Calculated properties

Cu3AgTiTe4 in I222 | DFT (PBEsol) | threshold energy for strong absorption (10 per micrometer) 1.311 eV | reflectance (589 nm) 46.25 % | RI at 589 nm 3.468 | k (589 nm) 2.418 | RI at 193 nm 1.787 | k (193 nm) 1.952